Calculated properties

zinc-blende-type GaN alloyed with Be and Sn at cation fractions of 16.7% and 16.7%, respectively (fully relaxed, single Ga32Be8Sn8N48 SQS) was studied in r²SCAN+rVV10, where its volume per cation site equals 22.49 Å³.